We ran transition-state theory on optB88-vdW//r²SCAN+rVV10 on the reaction Ru(C6H6)(chd) → Ru(C6H6)* + chd (Ru(C6H6)(chd) = (benzene)(1,3-cyclohexadiene)ruthenium) at a full inhibitor layer of acetic acid (bound by AcOH + OH* → C2H3O2* + H2O; 3.4 per nm²), less one molecule per cell, on amorphous SiO2 with 4.1 OH per nm² (1.45 nm² cell, gas at 10 Pa) (remark: not checked against measurements; from a constrained structure, not a true saddle; one patch of a glass that a learned potential made; the constraint may raise the top; the slab has a lower form; the true top may be higher; with estimated vibrations) and found that its log10 of the net rate per site in s⁻¹, ignoring competing reactions (150 °C) is -24.1, its log10 of the net rate per site in s⁻¹, ignoring competing reactions (250 °C) is -19.7 and its log10 of the net rate per site in s⁻¹, ignoring competing reactions (350 °C) is -16.7.